Calculated properties

ordered GaAlSTe₀.₅Se₁.₅ (space group P1) by PET-OMAD-S (machine-learned potential) => cell volume per atom 24.6 Å³ per atom
Mg6ZnGa (space group P4/mmm) by PET-OMat-S (machine-learned potential) => cell volume per atom 20.4 Å³ per atom
Co₄CuSe₈ (001) surface (space group F4̄3m), 14.6 Å slab by r2SCAN+rVV10 => vacuum work function 5.53 eV
Au₂In₃Sn (space group P4̄m2), neutral indium antisite on the gold site, 24-atom simulation cell, with respect to the elemental phases by SevenNet-0 (machine-learned potential) => formation energy 0.88 eV
B2NP (space group Pmc21), (110) surface, 7.5 Å film by HSE06 hybrid DFT => theoretical band gap E_g 1.93 eV
RuS (ruthenium monosulfide) (space group P4/nmm), sheet, thickness of 2 layers by r2SCAN+D3(BJ) => average distance from each atom to its closest neighbor 2.288 Å, thickness between the outermost atoms 7.344 Å, average spacing between neighboring layers 4.877 Å
MnGa₄ (space group R3̄m), substitutional arsenic impurity at the manganese site, site fraction 1/6 by r2SCAN meta-GGA => electronic DOS in a window of about ±0.4 eV centered on the Fermi energy 0.330 states/eV per atom, spin polarisation of the electronic states near the Fermi level 2.97 %, net spin magnetic moment per cell 2.55 μB, largest atomic spin magnetic moment 2.858 μB
Ru5Ir (space group P-62m), (10-10) surface, 4.0 Å film by HSE06 hybrid DFT => theoretical band gap E_g 0.00 eV
Au (gold) (space group Fm3̄m) by r2SCAN meta-GGA => electronic DOS in a window of about ±0.4 eV centered on the Fermi energy 0.270 states/eV per atom
Zr₆Ru₂Li₃Zn (space group I4mm) by DFT-LDA => electronic DOS in a window of about ±0.4 eV centered on the Fermi energy 0.929 states/eV per atom
PtNi₂Si₃ (space group R3m) by r2SCAN+SOC => electronic DOS in a window of about ±0.4 eV centered on the Fermi energy 0.394 states/eV per atom
TlSe-type KInS₂ (101) surface, 12.6 Å slab by GGA-PBEsol => E_surf 0.48 J/m^2